Calculated properties

r2SCAN, with a core hole predicts that Ba8Fe7GaSi4O28 in P1, triclinic has an average O 1s binding energy (core-hole method) of 529.02 eV and a site-to-site spread in O 1s binding energy (max − min) of 2.10 eV.
r2SCAN, with a core hole gives Mn4B6O13 in I-43m, cubic (element: O) an average O 1s binding energy (core-hole method) of 530.76 eV and a site-to-site spread in O 1s binding energy (max − min) of 0.53 eV.
r2SCAN, with a core hole gives LiNb13O33 in C2/m, monoclinic an average O 1s binding energy (core-hole method) of 528.25 eV and a site-to-site spread in O 1s binding energy (max − min) of 1.53 eV.
r2SCAN, with a core hole predicts that copper scandium oxide in Pna21, orthorhombic has an average O 1s binding energy (core-hole method) of 529.96 eV and a site-to-site spread in O 1s binding energy (max − min) of 0.02 eV.